Computed values

ωB97X-D3(BJ) gives the pre-reactive complex for gas-phase ligand exchange between TaF₅ and SiCl(CH₃)₃ to form TaClF₄ and SiF(CH₃)₃ (total electron spin 0) an entropy at 298 K and 1 bar relative to the separated reactants of -151.6 J/(mol K) and a total Hirshfeld charge on the first reactant's atoms of -0.25 e.
rev-vdW-DF2 gives monolayer ZrSe2 on a polar monolayer of α-In2Se3-type Al2Se3 (1×1 on 1×1 cells, the polar layer strained to fit, as the polar layer's dipole switches from away from ZrSe2 to toward it) (remark: not checked against measurements; rough, as the gap is nearly or fully closed) a change in the electrostatic potential step (vacuum above minus below) of 3.076 V, a change in the valence band offset (ZrSe2's edge minus the polar layer's) of -1.370 eV, a change in the conduction band offset (ZrSe2's edge minus the polar layer's) of -1.331 eV and a change in the mean electrostatic potential at ZrSe2's atoms relative to the polar layer's of 1.357 V.
optB88-vdW//rev-vdW-DF2 predicts that the reaction SiH3CH3* → CH3* + SiH3* on Si-terminated CoSi2(111) precovered with 5.4 Co per nm² (1.12 nm² cell) (remark: the same calculation in rev-vdW-DF2 missed its lab check on clean surfaces' barriers; only an estimate, as no saddle converged; it binds differently on the clean surface) has an energy of the transition state less that on the clean surface, both relative to the gas of -2.40 eV.
rev-vdW-DF2 gives the band of the symmetric N-C stretch of CH3 bonded to N (one mode per cell) at the reacting site before the step NMe2* → NMe* + CH3* (earlier: NMe2 is adsorbed alone) on bare Ru(0001) surface (1.0 nm² supercell) (remark: such values missed their lab check in r2SCAN+rVV10) a harmonic wavenumber of 900 cm-1.
rev-vdW-DF2 gives a 3-atom Fe cluster on monolayer 1T-SnS2 (lowest form found, including any reaction with the surface) (remark: the same calculation in r2SCAN+rVV10 missed its lab check; an atom lies within the surface; it reacts with the surface, and a lower structure may well be missing) a binding energy per atom against isolated adatoms (positive if bound) of 0.48 eV, an energy per atom relative to the bulk metal of 0.40 eV and a binding energy per atom against free atoms (positive if bound) of 4.64 eV.
optB86b-vdW predicts that a bilayer of GaSe-type Ga2SSe (Se-Ga-Ga-S from the bottom) on ZrS2 in AbC AbbA stacking (stacking listed bottom to top, anions in uppercase, layers strained to a common in-plane lattice constant) (remark: not checked against measurements; sensitive to the choice of valence shells) has an interlayer spacing between the facing atomic planes of 3.039 Å.
r2SCAN molecular dynamics predicts that one impact of a neutral 25 eV Br atom on reconstructed, unterminated β-Si₃N₄(0001) slab (along the surface normal, targeted 0.1 Å off the highest Si atom, path 0.10 Å from Si (0.6 Å below the top) and 1.66 Å from N (at the top), 0 K slab, depth zero at the host's highest atom, positive downward) (remark: one trajectory, not a mean) has a kinetic energy of the slab (at 68.2 fs) of 5.99 eV, a kinetic energy of the slab (at 106.8 fs) of 5.91 eV, a kinetic energy of the slab (at 136.5 fs) of 7.37 eV, a kinetic energy of the slab (at 164.2 fs) of 9.62 eV, a kinetic energy of the slab (at 228.3 fs) of 7.37 eV and a kinetic energy of the slab (at 269.9 fs) of 5.67 eV.
LAK on r2SCAN geometries gives an O atom (bonded to 3 Ga; 2.82 Å from the defect) at an O vacancy (charge 0; the missing O was bonded to 3 Ga; nearest metals Ga at 1.5 Å, Ga at 1.7 Å, Ga at 2.4 Å, Ga at 3.1 Å and Ga at 3.4 Å) in a-Ga-Zn-O (cation ratio Ga:Zn = 5:1) (remark: such values missed their lab check; a learned potential made the glass) a quadrupole coupling C_Q of ¹⁷O of 3.30 MHz.
RPBE//rev-vdW-DF2 gives the H₂O(a) + O(a) → 2 OH(a) step at the Ni₂Al₃(10-11) surface terminated by Al atoms (remark: not checked against measurements) a reaction energy (each species adsorbed separately) of -0.86 eV.
r²SCAN gives V_O near the SiO₂/Si(001) interface, model 3 (0.1 Å into the amorphous SiO2 from interface 1, total charge 0, reaction: Si-Si + NH3 → Si-NH2 + H-Si) (remark: one path at one site in one model; the bonds that change differ from those named; only H's modes are counted, with one too many at the saddle; not checked against measurements) a zero-point correction to the forward barrier (with hydrogen) of -0.057 eV, a zero-point correction to the forward barrier (with deuterium) of -0.040 eV, a zero-point correction to the reverse barrier (with hydrogen) of 0.091 eV, a zero-point correction to the reverse barrier (with deuterium) of 0.064 eV, a zero-point correction to the reaction energy (with hydrogen) of -0.148 eV and a zero-point correction to the reaction energy (with deuterium) of -0.105 eV.
r²SCAN predicts that (01-12) cleavage with H occupying interstitial sites on the fracture plane in Al₂O₃ (R-3c, rhombohedral) (corundum-type structure, 2.05 H per nm² or 1 per 2 primitive cells of the plane, neutral cell, cut between atomic planes 1.35 Å apart, with O outermost on both sides, with H in the crystal before cleaving) has a Bader charge of H of -0.09 e, a shortest H-Al distance of 1.928 Å, a magnetic moment of H of 0.37 μB and an expansion normal to the sheet of 0.03 Å.
r²SCAN predicts that an interstitial metal atom, Ag, in a-SiN:H with hydrogen concentration of 20 at.% (charge state 0, averaged over the lowest-energy site in each cell) (remark: the glass is a bond-switching model) has a Bader charge of Ag of 0.21 e and a net spin moment of 1 μB.
r²SCAN predicts that the bound I–vacancy pair, with the vacancy on the N site, in TaN (P-6m2, hexagonal) (iodine with 6 Ta and 8 N in its coordination shell) has a vibrational energy ħω of I in the fixed host (lowest of three modes) of 35 meV, a vibrational energy ħω of I in the fixed host (middle of three modes) of 35 meV and a vibrational energy ħω of I in the fixed host (highest of three modes) of 39 meV.
harmonic transition-state theory on optB88-vdW//rev-vdW-DF2 predicts that the surface reaction Si₂H₆(a) → 2 SiH₃(a) on Si-terminated TaSi₂ (10-12) precovered with 9.2 Cl per square nanometre (1.53 nm² surface supercell) (remark: the same calculation in rev-vdW-DF2 missed its lab check on clean surfaces' barriers; the surface itself rearranges; the layer rearranges into a higher form than its reference, and a lower one may exist; the layer has a lower arrangement that the search missed; counts from the reactant's rearranged layer; the top may be too high, as its layer is in a higher form than the reactant's; may include a further rebuilding of the surface; the layer is metastable; only an estimate, as no saddle converged) has a log10 of the backward rate constant in s⁻¹ (300 °C, per site at unit coverages) of 1.8.
r2SCAN on HSE06 geometries gives the germanium-nitrogen pair (GeLa–NO) in A-type La₂O₃ (net charge +1, electron spin 1/2, host O site with 4 bonds to La averaging 2.39 Å, symmetry close to C1) (remark: this charge is never the stable one) a net spin on all the Ge atoms of 0.00 electrons, a net spin on all the La atoms of 0.01 electrons, a net spin on all the N atoms of 0.80 electrons and a net spin on all the O atoms of 0.19 electrons.
harmonic transition-state theory on RPBE//rev-vdW-DF2 gives the bond-breaking step MoO₂I₂* → MoO₂I* + iodine adatom on molybdenum (110) with a preadsorbed CO density of 10.7 nm⁻² (1.12 nm² surface supercell) (remark: the barrier may be too high, as the path starts above the reactants' lowest state; the saddle has no imaginary mode on a rigid slab; the layer rearranges into a higher form than its reference, and a lower one may exist; may be too fast, as any rise to the separated fragments isn't counted) a log10 of the reaction probability per collision from the gas (300 °C, if the layer doesn't block it) of -37.1.
PBE0-D3(BJ) on r2SCAN+rVV10 geometries predicts that the reaction Ge-Se + NH3 → Ge-NH2 + H-Se of one molecule with one Ge-Se bond in GeSe₂ with an amorphous structure (minimum over the sampled bonds of this type) (remark: barely checked against measurements; a learned potential made the glass; probably about 0.2 eV too low, to judge by coupled cluster on molecules; a higher saddle may lie on the way) has a transition-state energy (relative to the free gas and the empty glass) of 0.29 eV.
HSE gives the magnesium-fluorine pair (Mg_Ga–Fᵢ) in wurtzite GaN (P6₃mc, hexagonal) (charge -1, spin 1/2, about Cs symmetry, nucleus: Ga with 4 N at 1.95 to 1.96 Å, 1.95 Å from the atom with the most spin, mean of 2 alike) (remark: the isotropic part lacks core polarization) a principal ⁶⁹Ga hyperfine value (smallest in size) of -73.1 MHz, a principal ⁶⁹Ga hyperfine value (middle in size) of -74.4 MHz and a principal ⁶⁹Ga hyperfine value (largest in size) of -79.4 MHz.
r²SCAN gives cubic BN (F-43m) with Se on 6.25% of the N sites (5.3×10²¹ cm⁻³) (periodic array of neutral dopants, at the undoped r2SCAN lattice, no spin-orbit coupling) (remark: the same calculation in HSE06 missed its lab check) an optical effective mass (undoped host with as many electrons in rigid bands) of 0.481 m_e and a unscreened plasma energy (undoped host with as many electrons in rigid bands) of 3.90 eV.
BEEF-vdW on rescaled rev-vdW-DF2 geometries gives Si-terminated ZrSi₂(021) with subsurface interstitial S (axis convention c < a < b, Γ_S = 1.6 nm⁻², preferred site between 2.58 and 5.16 Å deep) (remark: the same calculation in rev-vdW-DF2 missed its lab check on pure metals; metastable, as a structure with a displaced host atom lies over 1 eV lower) an absorption energy (S taken from gaseous H2S minus H2, negative if exothermic) of 4.36 eV and an energy relative to S on the surface of 6.35 eV.
DD-RSH-CAM predicts that a palladium substitutional on magnesium (PdMg) in normal spinel Al₂MgO₄ has a distance from the Pd atom to its nearest neighbour, O (charge 0) of 2.05 Å, a displacement of the Pd atom from the lattice site (charge 0) of 0.06 Å, a distance from the Pd atom to its nearest neighbour, O (charge -1) of 2.06 Å, a displacement of the Pd atom from the lattice site (charge -1) of 0.22 Å, a distance from the Pd atom to its nearest neighbour, O (charge -2) of 1.92 Å and a displacement of the Pd atom from the lattice site (charge -2) of 0.80 Å.
r²SCAN predicts that an O atom (bonded to 4 Zn; 3.17 Å from the defect) at an O vacancy (charge +2; the missing O was bonded to 1 Ga and 2 Zn; nearest metals Zn at 2.2 Å, Zn at 2.3 Å, Ga at 2.7 Å, Ga at 3.1 Å and Zn at 3.3 Å) in a-Ga-Zn-O (cation ratio Ga:Zn = 1:5) (remark: such values missed their lab check; a learned potential made the glass; includes a lasting rearrangement of the glass) has a quadrupole coupling C_Q of ¹⁷O of -2.01 MHz and a field-gradient asymmetry η of 0.54.
ωB97X-D3(BJ) gives the reactant complex of the gas-phase ligand exchange IrCl(CO)3 + Al(C2H5)3 → Ir(C2H5)(CO)3 + Al(C2H5)2Cl (singlet) a Ir-Cl distance (bond that the reaction breaks) of 2.36 Å, a Ir-Cl Mayer bond order (bond that the reaction breaks) of 0.57, a Al-C distance (bond that the reaction breaks) of 1.98 Å, a Al-C Mayer bond order (bond that the reaction breaks) of 1.02, a Ir-C distance (bond that the reaction forms) of 3.64 Å and a Ir-C Mayer bond order (bond that the reaction forms) of 0.00.
PBE0-D4//rev-vdW-DF2 predicts that the sublimation V2(OiPr)8(s) → V2(OiPr)8(g) (molecular crystal, space group P-1, 1 formula unit per primitive cell) (remark: the same calculation in rev-vdW-DF2 missed its lab check on differences between like compounds) has a static sublimation energy (no vibrations) of 119.1 kJ/mol, a sublimation enthalpy at 298 K of 116.6 kJ/mol and a D4 dispersion part of the static sublimation energy of 142.7 kJ/mol.
HISS predicts that V_O near the GeO₂/Ge(111) interface (in a-GeO₂ 0.6 Å from interface 1, at a site bound to 2 Ge, Fermi energy at the Ge valence-band edge, against the isolated O₂ molecule) (remark: one site in one model; not converged with the cell's size; not checked against measurements) has a formation energy (charge +2) of 4.52 eV.
PBEsol ΔSCF on r2SCAN+rVV10 geometries gives a surface In atom (bonded to 5 O, and to N of the adsorbate; 1.5 Å below the adsorbate-free surface's top heavy atom) beside the adsorbed product of the step O-H* + Ta(NMe2)5 → O-Ta(NMe2)4* + HNMe2 on OH-terminated bixbyite In₂O₃(111) with a bridging OH density of 3.4 nm⁻² (at a coverage of 0.56/nm²) (remark: its lab check passed, but had no case like this; its calibration, in a metal, may not carry over; the product may have lower forms) a core-level In 3d5/2 binding energy (from the vacuum level of the adsorbate-free surface, calibrated to one measured line) of 448.27 eV.
r²SCAN predicts that SiGe (F-43m) with V on 1.56% of the Ge sites (3.7×10²⁰ cm⁻³) (ordered alloy, periodic array of neutral dopants, at the undoped r2SCAN lattice, no spin-orbit coupling) (remark: not checked against measurements) has a mean energy of the minority-spin V d level in the conduction band (above the valence band edge) of 1.83 eV, a bottom of the minority-spin V d level in the conduction band (above the valence band edge) of 1.41 eV, a top of the minority-spin V d level in the conduction band (above the valence band edge) of 2.25 eV, a filling of the minority-spin V d level in the conduction band of 0.0 % and a share on V of the minority-spin V d level in the conduction band of 32 %.
HSE predicts that the nitrogen-scandium pair (NO–ScHf) in ordered Hf₀.₅Zr₀.₅O₂ (Pc, monoclinic) (polar orthorhombic phase, Hf and Zr in alternate (001) planes, charge +3, spin 1/2, on the O site with 2 Hf and 1 Zr at a mean 2.11 Å, about C1 symmetry, nucleus: Sc with 6 O at 1.96 to 2.25 Å and 1 N at 2.29 Å, part of the defect, 2.29 Å from the atom with the most spin) has a net spin on the atom (in its Voronoi cell) of 0.011 electrons, a net s spin on the atom (in its PAW sphere) of -0.001 electrons and a net d spin on the atom (in its PAW sphere) of 0.008 electrons.
r²SCAN gives interstitial O in NbC (Fm-3m) (another low site, O takes a site of C and pushes that atom out, O next to 6 Nb and 1 C, host C displaced off the lattice sites, 0.36 Å from the nearest ideal C site) a vibrational energy ħω of O in the fixed host (lowest of three modes) of 37 meV, a vibrational energy ħω of O in the fixed host (middle of three modes) of 40 meV and a vibrational energy ħω of O in the fixed host (highest of three modes) of 52 meV.
r2SCAN+rVV10 predicts that the reaction B-O + H2 → B-H + H-O of one molecule with one B-O bond in borosilicate glass with an atomic ratio B:Si = 4:15 (modeled as Si₃₀B₈O₇₂) (precursor complex for attack on B bonded to 3 O at one representative 1.36 Å bond, leaving O bonded to 1 B and 1 Si, 125° bond angle at that O) (remark: the glass is a bond-switching model) has a distance from the attacked B to the leaving O of 1.36 Å, a distance from the attacked B to the molecule's attacking H of 3.74 Å, a distance from the molecule's attacking H to the transferred H of 0.75 Å and a distance from the leaving O to the transferred H of 3.41 Å.
RPBE//rev-vdW-DF2 predicts that Ni(CH2CHCH2)Cp adsorbed on Ni-terminated δ-Ni2Si(100) (axes b < a < c) precovered with 1.9 CH2CHCH2 per nm² (1.05 nm² surface supercell) (remark: the same calculation in rev-vdW-DF2 missed its lab check on clean surfaces; it binds differently on the clean surface) has a change in adsorption energy from the clean surface (positive if weaker) of 1.85 eV.
r²SCAN gives an In atom (bonded to 4 O at 2.05 to 2.14 Å) in a-In–Ga–Zn–O with cation ratio In:Ga:Zn = 2:3:1 (quenched structure 3, no defects) (remark: such values missed their lab check, which had only other elements; a learned potential made the glass; the sign means little, as η is near 1) a quadrupole coupling C_Q of ¹¹⁵In of -264 MHz and a field-gradient asymmetry η of 0.96.